Calculated properties

As2Sb2SeTe5 (space group Pm) was studied in PET-MAD-S 1.6 (machine-learned potential), where its lowest ω_opt(Γ) (< 0 if imaginary) equals -35.58 cm⁻¹.

Within DFT-PBEsol, L12 PtNi3 (space group Pm-3m) (on the lattice of PtCu3) is found to have a Debye temperature Θ_D from the average sound velocity of 375.2 K.

SnSi5Ge6 (space group No. 5) was studied in DFT-PBEsol (remark: without LO-TO splitting), where its highest-frequency Γ mode without LO–TO splitting equals 401 cm⁻¹.

Within DFT-PBEsol, Ti2Fe4SnC (space group No. 123) (at 8 GPa) is found to have an a-axis length of 3.935 Å, a lattice parameter c of 5.724 Å, a density of 8.429 g cm⁻³, a mean nearest-neighbour (NN) spacing of 2.393 Å, a minimum first-shell coordination distance d_min of Sn of 2.521 Å and a distance from Sn to its farthest first-shell neighbor of 2.862 Å.